BEEF-vdW predicts that tetragonal Hg3AuPt2 (space group P4/mmm) (at 3 GPa) has a near-Fermi-level density of states (DOS, window half-width ≈ 0.2 eV) of 0.319 states/eV per atom. optB88-vdW predicts that cubic GaCuPdIr (space group F-43m) has a near-Fermi-level density of states (DOS, window half-width ≈ 0.2 eV) of 0.355 states/eV per atom and an average band velocity magnitude at EF of 5.631 10⁵ m/s. r2SCAN predicts that hexagonal TaHfB4 (space group P6/mmm) (on the lattice of HfZrB4) has a near-Fermi-level density of states (DOS, window half-width ≈ 0.2 eV) of 0.233 states/eV per atom, a ħω_p (directional average) of 7.036 eV, a bare in-plane plasma frequency ωp,ab of 7.134 eV, an intraband plasma energy for polarisation parallel to the c axis of 6.837 eV, a ρ × λ (directional average) of 9.229 10⁻¹⁶ Ω m² and a resistivity–mean free path product in the basal plane of 8.945 10⁻¹⁶ Ω m². vdW-DF-cx predicts that B2 RuTi has a near-Fermi-level density of states (DOS, window half-width ≈ 0.2 eV) of 0.262 states/eV per atom and an average band velocity magnitude at EF of 6.816 10⁵ m/s. LDA predicts that tetragonal AlNi2Nb (space group P4/mmm) (on the lattice of NbPd2Al) has a near-Fermi-level density of states (DOS, window half-width ≈ 0.2 eV) of 0.825 states/eV per atom and an average band velocity magnitude at EF of 3.693 10⁵ m/s. PBEsol gives rhombohedral Zr3N (space group R-3c) a near-Fermi-level density of states (DOS, window half-width ≈ 0.2 eV) of 0.815 states/eV per atom, a G_VRH of 69.22 GPa, a VRH Young's modulus of 178.6 GPa, an elastic stiffness coefficient c11 of 231.8 GPa, an elastic stiffness coefficient c12 of 95.97 GPa and an elastic stiffness coefficient c13 of 96.82 GPa. GAM predicts that tetragonal PtRu (space group P4/mmm) (+6.75% shear strain between [100] and [001]) has a near-Fermi-level density of states (DOS, window half-width ≈ 0.2 eV) of 1.616 states/eV per atom, an average band velocity magnitude at EF of 4.088 10⁵ m/s, a total energy per atom referenced to zero strain of 44.67 meV atom⁻¹ and a shear stress of 14.28 GPa. BEEF-vdW predicts that tetragonal NiIr5 (space group P4/mmm) (-2% biaxial strain in the (110) plane) has a near-Fermi-level density of states (DOS, window half-width ≈ 0.2 eV) of 1.077 states/eV per atom, a total energy per atom referenced to zero strain of 19.59 meV atom⁻¹ and a mean biaxial stress (tension positive) of -11.48 GPa. HSE06 predicts that orthorhombic AuHf2B2 (space group Cmmm) has a near-Fermi-level density of states (DOS, window half-width ≈ 0.2 eV) of 0.328 states/eV per atom. r2SCAN gives tetragonal CoInCu2Se4 (space group I-42m) a near-Fermi-level density of states (DOS, window half-width ≈ 0.2 eV) of 0.469 states/eV per atom, a spin polarization near the Fermi level of 44.19 % and a largest atomic spin magnetic moment of 2.233 μB. SCAN+rVV10 predicts that tetragonal Mg2TaTi (space group P4/mmm) (on the lattice of TiTaIn2) has a near-Fermi-level density of states (DOS, window half-width ≈ 0.2 eV) of 0.791 states/eV per atom, an average band velocity magnitude at EF of 3.414 10⁵ m/s, a spin polarization near the Fermi level of 2.51 % and a largest atomic spin magnetic moment of 0.984 μB. BLYP predicts that hexagonal NbHfCN (space group P-6m2) has a near-Fermi-level density of states (DOS, window half-width ≈ 0.2 eV) of 0.168 states/eV per atom. OFR2 predicts that Ti2NiAg (space group Fm-3m) has a near-Fermi-level density of states (DOS, window half-width ≈ 0.2 eV) of 1.668 states/eV per atom and an average band velocity magnitude at EF of 2.277 10⁵ m/s. optB88-vdW predicts that KMnTe2 (space group I-4m2) has a near-Fermi-level density of states (DOS, window half-width ≈ 0.2 eV) of 0.413 states/eV per atom, an average band velocity magnitude at EF of 3.887 10⁵ m/s, a spin polarization near the Fermi level of 99.98 % and a largest atomic spin magnetic moment of 3.769 μB. LDA predicts that rhombohedral CuIrBa2 (space group R3m) has a near-Fermi-level density of states (DOS, window half-width ≈ 0.2 eV) of 0.426 states/eV per atom. AM05 predicts that hexagonal SnAgSc (space group P-6m2) has a near-Fermi-level density of states (DOS, window half-width ≈ 0.2 eV) of 0.552 states/eV per atom and an average band velocity magnitude at EF of 4.689 10⁵ m/s.